First-principles data

Crystal	Theory	Remark	Segregation energy relative to the most stable site in bulk Mo (negative = favourable) [eV]
grain boundary diffusion of Re in bcc Mo along the Σ3(111)[1-10] symmetric tilt boundary	RPBE	the same calculation in r2SCAN missed its lab check	-0.46